Simulation summary

HISS predicts that Ba2Ag2NiO2Se2 (I4/mmm, No. 139) has a largest spin moment on one atom of 1.776 μB.

HSE predicts that the (010) surface of LiPoO2Br (P21/m) (8.2 Å film) has a surface energy of 0.33 J/m2.

r²SCAN+rVV10 gives Pt_Pd (next to 6 Sn and 3 Y) in YPdSn (P31m, No. 157) (1 in 9) a density of states within about 0.4 eV of the Fermi level of 0.363 states/eV per atom.

r²SCAN predicts that NaLi2Rh3S6 (R-3, No. 148) has a volume of 16.5 Å³/atom.

HSE predicts that CdHg4S5(010) (Cm, No. 8) (8.3 Å film) has an electron affinity of 4.49 eV.

TM gives a (001)-cut slab of YRuSn2 (about 11 Å thick (on the ordered crystal's own axes), with Pb for the outermost Sn) a density of states within about 0.2 eV of the Fermi level of 0.599 states/eV per atom.

GGA-PBEsol gives K substituting for Y in AlB2-type YB2 (P6/mmm) (1 in 8) a substitution energy of 5.45 eV.

HSE predicts that H_O (site 2 of 3) in strontium stannate (P2_1/m, No. 11) (1 in 18) (remark: doubtful: a label or description may not fit the structure that was computed) has a mean distance from the doped site to its 3 nearest neighbours of 2.178 Å.